HSE06 gives a neutral Li interstitial in V5O12 [P1] (34-atom cell) a theoretical largest energy gap near the Fermi level of 2.276 eV, a theoretical HOMO-LUMO energy gap ΔEHL of 2.276 eV, a net spin magnetic moment per cell of 3 μ_B and a maximum local spin moment of 0.784 μ_B.
HSE06 predicts that a Ba_Ca center in ordered Sr0.75Ca0.25O [#65] (1/4 substitution) has a theoretical largest energy gap near the Fermi level of 4.593 eV and a theoretical HOMO-LUMO energy gap ΔEHL of 4.593 eV.